Formula, Space group, System, Theory, Remark, Result
monoclinic HfO2, -, "W_{Hf}-O_{i} complex, charge-state-specific ground-state geometry", DFT-r2SCAN, not checked against measurements, lowest principal value of the elastic dipole (positive if it expands the crystal) (charge 0) -11.1 eV; middle principal value of the elastic dipole (positive if it expands the crystal) (charge 0) -5.3 eV; highest principal value of the elastic dipole (positive if it expands the crystal) (charge 0) 3.8 eV
cubic Sc2O3, "Ia-3, No. 206", "H_{i}, ground-state configuration along the migration path", DFT-PBEsol, not checked against measurements, "lowest principal value of the elastic dipole (positive if it expands the crystal) (charge +1, Fermi level at the valence band top) 0.6 eV; middle principal value of the elastic dipole (positive if it expands the crystal) (charge +1, Fermi level at the valence band top) 2.6 eV; highest principal value of the elastic dipole (positive if it expands the crystal) (charge +1, Fermi level at the valence band top) 4.9 eV"
alpha-MoSi2, I4/mmm, Ag on Mo's site, RPBE, not checked against measurements, lowest principal value of the elastic dipole (positive if it expands the crystal) 5.6 eV; middle principal value of the elastic dipole (positive if it expands the crystal) 9.4 eV; highest principal value of the elastic dipole (positive if it expands the crystal) 9.4 eV
cubic diamond (C), -, "B_{C}-Mg_{C} complex, charge-state-specific ground-state geometry", DD-r2SCAN, -, lowest principal value of the elastic dipole (positive if it expands the crystal) (charge 0) 27.1 eV; middle principal value of the elastic dipole (positive if it expands the crystal) (charge 0) 30.0 eV; highest principal value of the elastic dipole (positive if it expands the crystal) (charge 0) 38.4 eV